Simulation summary

Compound; Symmetry; System; Theory; Remark; Result
PtCuAl2; Fm-3m; -; WC; -; mean density of states in a window of roughly ±0.4 eV centred on EF 0.215 states/eV per atom
Ag3Te; C2/m; neutral Ag vacancy (site 2 of 3), 32-atom cell; r2SCAN; -; mean density of states in a window of roughly ±0.4 eV centred on EF 0.182 states/eV per atom
Au8In3; C2/m; Sn(In) defect (next to 11 Au and 1 In), 1/9 substitution; PBEsol; -; mean density of states in a window of roughly ±0.4 eV centred on EF 0.278 states/eV per atom
Pd3In; Pm-3m; -; HSE06; -; mean density of states in a window of roughly ±0.4 eV centred on EF 0.521 states/eV per atom
antiperovskite Co4N; -; Cd(Co) defect (14-fold site), with 3.12% cadmium; r2SCAN; -; "mean density of states in a window of roughly ±0.4 eV centred on EF 0.764 states/eV per atom; spin polarization around the Fermi energy -75.24 %; total spin magnetic moment of the cell 51.57 μ_B; largest local spin magnetic moment μ_spin 2.164 μ_B"
YbCu4Al8; Immm; Cu(Al)^{×} defect (10-fold site), 26-atom supercell; SCAN+rVV10; -; mean density of states in a window of roughly ±0.4 eV centred on EF 0.232 states/eV per atom
Y5Ge3; P63/mcm; -; LDA; -; mean density of states in a window of roughly ±0.4 eV centred on EF 0.670 states/eV per atom
U2Ru2Sn; P4/mbm; Bi(Sn) defect, 1/6 substitution; PBEsol; -; mean density of states in a window of roughly ±0.4 eV centred on EF 2.087 states/eV per atom
AgIn3; Pm-3m; -; r2SCAN; doubtful; mean density of states in a window of roughly ±0.4 eV centred on EF 0.395 states/eV per atom
Ba2RhCu2; R-3m; Zn(Cu) defect, 1/14 substitution; HSE12; -; mean density of states in a window of roughly ±0.4 eV centred on EF 0.551 states/eV per atom
Zr2NbPt9; P4/mmm; -; HSE06; -; mean density of states in a window of roughly ±0.4 eV centred on EF 0.498 states/eV per atom
Mg2CoAl3; P63/mmc; V(Al)^{×} defect, 36-atom supercell; PBEsol; -; mean density of states in a window of roughly ±0.4 eV centred on EF 0.510 states/eV per atom
Mg8LaZn4; I4/mmm; V(Mg)^{×} defect (12-fold site), 52-atom supercell; PBEsol; -; mean density of states in a window of roughly ±0.4 eV centred on EF 0.414 states/eV per atom
NbV2C2; R-3m; Vac(V)^{×} defect, 35-atom supercell; PBEsol; -; mean density of states in a window of roughly ±0.4 eV centred on EF 0.535 states/eV per atom
Sc2NiAg; P4/mmm; V(Sc)^{×} defect, 32-atom supercell; BEEF-vdW; -; mean density of states in a window of roughly ±0.4 eV centred on EF 0.776 states/eV per atom
Ca2Ni4ZnP3; C222; -; r2SCAN; -; mean density of states in a window of roughly ±0.4 eV centred on EF 0.513 states/eV per atom
MgCoB; P4/nmm; Co(B)^{×} defect, 24-atom supercell; r2SCAN; -; "mean density of states in a window of roughly ±0.4 eV centred on EF 0.422 states/eV per atom; spin polarization around the Fermi energy -33.96 %; total spin magnetic moment of the cell 3.18 μ_B; largest local spin magnetic moment μ_spin 1.830 μ_B"
PtNi3Al4; I4/mmm; neutral Ni-on-Pt antisite, 32-atom cell; mBEEF; -; mean density of states in a window of roughly ±0.4 eV centred on EF 0.410 states/eV per atom
Mg4CuO5; I4/mmm; Sb(Cu) defect, 1/5 substitution; r2SCAN; -; "mean density of states in a window of roughly ±0.4 eV centred on EF 0.076 states/eV per atom; spin polarization around the Fermi energy -70.77 %; total spin magnetic moment of the cell 1 μ_B; largest local spin magnetic moment μ_spin 0.195 μ_B"
ZrCuGaGe; P4/nmm; Cu(Zr)^{×} defect, 32-atom supercell; HSE12; -; mean density of states in a window of roughly ±0.4 eV centred on EF 0.356 states/eV per atom
La3Ag5Zn6; C2/m; neutral Zn vacancy (6-fold site), 28-atom cell; r²SCAN+D3(BJ)-ATM; -; mean density of states in a window of roughly ±0.4 eV centred on EF 0.584 states/eV per atom
La5Pb3Se; P63/mcm; -; PBEsol; -; mean density of states in a window of roughly ±0.4 eV centred on EF 0.790 states/eV per atom
MnGa; R-3m; Ge(Ga) defect (site 1 of 3), 1/13 substitution; HISS; -; "mean density of states in a window of roughly ±0.4 eV centred on EF 0.407 states/eV per atom; spin polarization around the Fermi energy -33.80 %; total spin magnetic moment of the cell 46.59 μ_B; largest local spin magnetic moment μ_spin 3.876 μ_B"
Ir5Cu2; Immm; -; MS-B86bl; -; mean density of states in a window of roughly ±0.4 eV centred on EF 0.941 states/eV per atom